{"formula": "PdS2Cl6", "sg": "P-1", "xc": "HSE06 with spin-orbit coupling", "valley splitting Δ_v of the valence band edge at the HSE06 level [meV]": 0.000, "HSE06 Rashba fraction of the CBM spin texture [%]": 0.00, "Rashba contribution to the spin texture at the valence band edge (HSE06) [%]": 0.00}
{"formula": "Hf₂Ca₂SrO₇", "sg": "Cmc2₁, no. 36", "xc": "HSE06 with spin-orbit coupling", "valley splitting Δ_v of the valence band edge at the HSE06 level [meV]": 13, "direct–fundamental bandgap difference ΔE_g in HSE06 with SOC [eV]": 0.00}